First-principles data

Within r2SCAN+rVV10 shifted to the HSE06 gap, CdIn2Br2Cl2 [C2/m] is found to have a direct absorption edge (α = 1 μm⁻¹) of 3.12 eV, a theoretical energy difference ΔE (absorption onset minus band gap) of 0.24 eV, a direct absorption edge (α = 10 μm⁻¹) of 3.43 eV, a direct absorption coefficient at 589 nm of 0.00 per μm and an ideal solar cell efficiency for a 0.5 μm thick absorber with direct absorption only of 3.9 %.

monoclinic ordered Mg₀.₅Zn₀.₅F₂ [C2/m] was studied in r2SCAN+rVV10 shifted to the HSE06 gap, where its direct absorption edge (α = 1 μm⁻¹) equals 8.22 eV, its theoretical energy difference ΔE (absorption onset minus band gap) equals 0.85 eV, its direct absorption edge (α = 10 μm⁻¹) equals 9.07 eV, its direct absorption coefficient at 589 nm equals 0.00 per μm and its ideal solar cell efficiency for a 0.5 μm thick absorber with direct absorption only equals 0.0 %.

Within r2SCAN shifted to the HSE06 gap, tetragonal KAgMgF₄ [I4mm] is found to have a direct absorption edge (α = 1 μm⁻¹) of 5.41 eV, a theoretical energy difference ΔE (absorption onset minus band gap) of 0.76 eV, a direct absorption edge (α = 10 μm⁻¹) of 6.95 eV, a direct absorption coefficient at 589 nm of 0.00 per μm and an ideal solar cell efficiency for a 0.5 μm thick absorber with direct absorption only of 0.0 %.

trigonal K₃AmSb₂O₆ [P3̄m1] was studied in r2SCAN shifted to the HSE06 gap, where its direct absorption edge (α = 1 μm⁻¹) equals 3.02 eV, its theoretical energy difference ΔE (absorption onset minus band gap) equals 0.24 eV, its direct absorption edge (α = 10 μm⁻¹) equals 3.07 eV, its direct absorption coefficient at 589 nm equals 0.00 per μm and its ideal solar cell efficiency for a 0.5 μm thick absorber with direct absorption only equals 2.0 %.

trigonal K₂BaO₂ [P3̄m1] was studied in r2SCAN+rVV10 shifted to the HSE06 gap, where its direct absorption edge (α = 1 μm⁻¹) equals 4.18 eV, its theoretical energy difference ΔE (absorption onset minus band gap) equals 0.42 eV, its direct absorption edge (α = 10 μm⁻¹) equals 4.53 eV, its direct absorption coefficient at 589 nm equals 0.00 per μm and its ideal solar cell efficiency for a 0.5 μm thick absorber with direct absorption only equals 0.0 %.

monoclinic C₁₀H₇Br₅O₂ [Cc] was studied in r2SCAN+rVV10 shifted to the HSE06 gap, where its direct absorption edge (α = 1 μm⁻¹) equals 4.40 eV, its theoretical energy difference ΔE (absorption onset minus band gap) equals 0.22 eV, its direct absorption edge (α = 10 μm⁻¹) equals 4.73 eV, its direct absorption coefficient at 589 nm equals 0.00 per μm and its ideal solar cell efficiency for a 0.5 μm thick absorber with direct absorption only equals 0.0 %.

orthorhombic CsTlAg₂Cl₄ [I222] was studied in r2SCAN shifted to the HSE06 gap with spin–orbit coupling, where its direct absorption edge (α = 1 μm⁻¹) equals 3.99 eV, its theoretical energy difference ΔE (absorption onset minus band gap) equals 0.66 eV, its direct absorption edge (α = 10 μm⁻¹) equals 4.54 eV, its direct absorption coefficient at 589 nm equals 0.00 per μm and its ideal solar cell efficiency for a 0.5 μm thick absorber with direct absorption only equals 0.1 %.

Within r2SCAN shifted to the HSE06 gap, tetragonal inverse spinel Mg₂SnO₄ is found to have a direct absorption edge (α = 1 μm⁻¹) of 4.92 eV, a theoretical energy difference ΔE (absorption onset minus band gap) of 0.17 eV, a direct absorption edge (α = 10 μm⁻¹) of 5.49 eV, a direct absorption coefficient at 589 nm of 0.00 per μm and an ideal solar cell efficiency for a 0.5 μm thick absorber with direct absorption only of 0.0 %.

Within r2SCAN+rVV10 shifted to the HSE06 gap, triclinic C₈H₁₃Cl₂N₅O₄Zn [P1̄] is found to have a direct absorption edge (α = 1 μm⁻¹) of 4.38 eV, a theoretical energy difference ΔE (absorption onset minus band gap) of 0.05 eV, a direct absorption edge (α = 10 μm⁻¹) of 4.47 eV, a direct absorption coefficient at 589 nm of 0.00 per μm and an ideal solar cell efficiency for a 0.5 μm thick absorber with direct absorption only of 0.0 %.

Within r2SCAN+rVV10 shifted to the HSE06 gap, triclinic C₁₅H₁₄BrNO₃ [P1̄] is found to have a direct absorption edge (α = 1 μm⁻¹) of 3.61 eV, a theoretical energy difference ΔE (absorption onset minus band gap) of 0.06 eV, a direct absorption edge (α = 10 μm⁻¹) of 3.69 eV, a direct absorption coefficient at 589 nm of 0.00 per μm and an ideal solar cell efficiency for a 0.5 μm thick absorber with direct absorption only of 0.9 %.

Cs2Ca(SeO3)2 [R-3m] was studied in r2SCAN shifted to the HSE06 gap, where its direct absorption edge (α = 1 μm⁻¹) equals 5.97 eV, its theoretical energy difference ΔE (absorption onset minus band gap) equals 0.10 eV, its direct absorption edge (α = 10 μm⁻¹) equals 5.98 eV, its direct absorption coefficient at 589 nm equals 0.00 per μm and its ideal solar cell efficiency for a 0.5 μm thick absorber with direct absorption only equals 0.0 %.

CsTlMgBr4 [P21/m] was studied in r2SCAN shifted to the HSE06 gap with spin–orbit coupling, where its direct absorption edge (α = 1 μm⁻¹) equals 4.22 eV, its theoretical energy difference ΔE (absorption onset minus band gap) equals 0.16 eV, its direct absorption edge (α = 10 μm⁻¹) equals 4.54 eV, its direct absorption coefficient at 589 nm equals 0.00 per μm and its ideal solar cell efficiency for a 0.5 μm thick absorber with direct absorption only equals 0.0 %.